DFT results

compound & symmetry & case & method & remark & result \\
\hline
pristine cobalt (0001) substrate & - & surface Co atom (bonded to 9 Co, and to C and W of the adsorbate; level with the adsorbate-free surface's top heavy atom) beside the adsorbed product of the step W(CO)5* → W(CO)4* + CO* (earlier: W(CO)6 dissociates at its bond to CO), surface coverage 1.19 nm⁻² & r2SCAN+rVV10 & the product may have lower forms & minimum Co–Co bond length 2.40 Å; largest bond length d(Co–Co) 2.53 Å; surface–adsorbate Co–C bond length 1.95 Å; surface–adsorbate Co–W bond length 2.53 Å \\
bare AlN(10-10) & - & band of the antisymmetric Al-N stretch of N bonded to three Al and Hf (the 2nd highest in wavenumber of 3 such; one mode per cell) at the reacting site after the step Hf(NMe2)4 → Hf(NMe2)3* + NMe2*, 0.9 nm² cell & r2SCAN+rVV10 & not checked against measurements; the product may have lower forms & surface-normal component of the infrared intensity per cell 31 km/mol \\
intermediate in the aqueous cleavage of the Ga-O bond of Ga(OH)2(H2O)-OZn(OH)(H2O)2 (a cluster model of an oxide of In, Ga, Zn or Sn, such as IGZO or ITO) by HF & - & 3 further explicit waters, etchant at 1 mol/L, a path on which the metal first binds the new group; at this point: with the bond whole and a new group other than water on the metal & B3LYP-D4/C-PCM & - & internuclear separation R(Ga–F) of the new bond 2.024 Å; angle of the new bond relative to the bond to the leaving group 86 degrees \\
TiN(111) with a full NH adlayer extending the nitrogen sublattice & - & C atom (bonded to 3 H and O; one of 4 alike) of intact adsorbed Hf(OMe)4, surface coverage 1.08 nm⁻² & r2SCAN+rVV10 & an idealized termination & length of the C–H bond 1.10 Å; length of the C–O bond 1.40 Å; vertical position with respect to the top non-H surface atom prior to adsorption 3.7 Å \\
a-Ga-Zn-O (cation ratio Ga:Zn = 2:1) & - & O atom (bonded to 2 Ga and 1 Zn at 1.83 to 1.89 Å), pristine structure from quench run 5 & r²SCAN & such values missed their lab check; a learned potential made the glass & ¹⁷O C_Q 6.02 MHz; quadrupolar asymmetry parameter ηQ 0.30 \\
monoclinic ZrO2 & P21/c, #14 & pair made of a Cl dopant on an O site and a Ta dopant on a Zr site, charge 0, spin 1, on the O site with 3 Zr at a mean 2.09 Å, about C1 symmetry, nucleus: Zr with 7 O at 2.05 to 2.28 Å, 3.19 Å from the atom with the most spin & HSE & hardly checked against measurements for such a metal; the isotropic part is numerically unsure by about 3 MHz; the isotropic part lacks core polarization & a_iso(⁹¹Zr) 4.11 MHz \\
bare Cu(110) & - & band of the antisymmetric Cu-N stretch of N bonded to two C and two Cu (mixed with the skeletal bend at N bonded to two C and two Cu; one mode per cell) at the reacting site after the step SiMe3(NMe2) → SiMe3* + NMe2*, 1.1 nm² cell & GGA-PBEsol & not checked against measurements; the product may have lower forms & surface-normal component of the infrared intensity per cell 0.0 km/mol \\
a-Ga-Zn-O (cation ratio Ga:Zn = 5:1) & - & O atom (bonded to 3 Ga and 1 Zn; 2.79 Å from the defect) at an O vacancy holding one H (charge +1; as H on metal; the missing O was bonded to 3 Ga and 1 Zn; nearest metals Ga at 1.7 Å, Ga at 2.1 Å, Ga at 2.3 Å, Zn at 2.8 Å and Ga at 3.5 Å) & r²SCAN & such values missed their lab check; a learned potential made the glass & ¹⁷O C_Q -2.55 MHz; quadrupolar asymmetry parameter ηQ 0.71 \\
alpha-cristobalite SiO2 (101) surface carrying 4.9 × 10¹⁴ single silanols/cm² & - & band of the symmetric C-H stretch of CH2 bonded to C and O (3 modes per cell) at the reacting site after the step O-H* + Hf(OEt)4 → O-Hf(OEt)3* + EtOH, cell area 1.6 nm² & r2SCAN+rVV10 & such values missed their lab check in r2SCAN+rVV10; the product may have lower forms & min. harmonic freq. in the band 2979 1/cm; max. harmonic freq. in the band 2983 1/cm \\
baddeleyite-type HfO2 & - & pair made of a Si dopant on a Hf site and a W dopant on a Hf site, net spin moment: 0 μB for charge +2, 1 μB for charge +1 & HSE06 + one-dimensional multiphonon theory & other routes probably dominate; such values missed their lab check badly, and real capture can be far faster & σn (direct multiphonon, 300 K, q = +2) 2.9e-19 cm²; σn (direct multiphonon, 150 K, q = +2) 1.2e-19 cm²; σn (direct multiphonon, 450 K, q = +2) 1.3e-18 cm²; direct multiphonon electron capture coefficient at 300 K for the defect in charge state +2 2.7e-12 cm³/s; Ea of the electron capture cross section around 300 K, defect initially in charge state +2 0.08 eV \\
H3PO4-mediated Mo–O bond scission in the MoO3 model cluster MoO2(OH)-OMoO2OH in water & - & no additional explicit waters, 1 M etchant, path with the incoming group binding the metal first & PBE0-D3(BJ)/SMD//B3LYP-D4 & this method missed its lab check; the metal has fewer neighbors than in many solids, so may react far more easily than its film; the metal may hold too few waters; ωB97M-V's barriers on metals are below measured ones; forms with a further bridge, which can be much lower, were left out & Gibbs free energy barrier at 25 °C (largest rise from the reactants or any preceding minimum) 33.2 kJ/mol; log₁₀(k_TST/s⁻¹) per bond (25 °C, [etchant] = 1 M) 7.0 \\
Mo-doped In2O3 (Ia-3, 9.5×10²⁰ cm⁻³, 3.12% of In sites substituted) & - & neutral dopant in a periodic supercell, site coordinated by 6 O, undoped r2SCAN lattice parameters, site symmetry -3, without SOC & TASK on r2SCAN geometries & the same calculation in HSE06 missed its lab check; another form is close in energy, and other methods may prefer it; other states lie between the host-like edges & calculated change in the gap between the host-like VBM and CBM on doping 0.122 eV \\
C & Fd-3m & Sc on C's site, charge 0, spin 1/2, about Cs symmetry, nucleus: C with 4 C at 1.52 to 1.54 Å, 3.63 Å from the atom with the most spin, mean of 2 alike & r2SCAN on HSE06 geometries & in a test radical the isotropic part was over 25% off the all-electron value & isotropic HFCC for ¹³C 7.95 MHz; axial component b of the carbon-13 hyperfine tensor (A∥ = a + 2b) 1.25 MHz \\
In-Ga-Zn oxide (amorphous, 1:4:1 metal atomic ratio) & - & O atom (bonded to 1 In and 3 Ga; 3.33 Å from the defect) at interstitial H (charge +1; as a hydroxyl; nearest metals Zn at 2.4 Å, Ga at 2.6 Å, In at 2.7 Å, Ga at 2.9 Å and Ga at 3.3 Å) & r²SCAN & not checked against measurements; a learned potential made the glass; without the cell's charged background, about 0.2 eV higher per unit of positive charge; with the core hole its sign may differ & initial-state O 1s core-level binding energy shift relative to the O average in the defect-free film 0.48 eV; initial-state O 1s core-level shift (CLS) from the same atom's binding energy in the pristine structure 0.18 eV \\
interstitial O near the interfaces of HfO2 on an interfacial SiO2 layer on Si(110) & - & 1.6 Å into the amorphous HfO2 from interface 3, the second interface of SiO2 with HfO2, bonded to 2 Hf + 1 O at charge 0, bonded to 3 Hf at charge -2, Fermi level at the VBM of Si, against O2 molecules & HSE & one site in one model; the defect moves or rebonds away from this site; not checked against measurements & defect formation energy E_f for q = -2 0.19 eV \\
La2Si2O7 in non-crystalline form & - & reaction La-O + H2S → La-SH + H-O of one molecule with one La-O bond, bond with min. ETS among those tested & r2SCAN+rVV10 & barely checked against measurements; a learned potential made the glass; probably about 0.2 eV too low, to judge by coupled cluster on molecules; the search is unsure in glasses with a metal; the molecule may have easier ways to react; the attacked bond doesn't fully break & ΔE‡ relative to the molecule's lowest minimum beside the bond 0.18 eV \\